First-principles data

We ran r²SCAN + spin-orbit coupling on trigonal Os<sub>2</sub>MgSr<sub>3</sub>O<sub>9</sub> in #164 and found that its magnetocrystalline anisotropy constant is 0.91 MJ/m³ and its magneto-crystalline anisotropy energy E<sub>MCA</sub> is 0.53 meV per magnetic atom.
When the 189Os Mössbauer spectrum of orthorhombic OsYB<sub>4</sub> in #55 is calculated with r2SCAN, the isomer shift δ at the Os site referred to the iridium-189 source is 0.12 mm/s, the Os quadrupole coupling constant is 5.04 mm/s, the osmium electric field gradient (V<sub>zz</sub>) is 7.08 ×10²¹ V/m² and the EFG asymmetry (Os) is 0.52.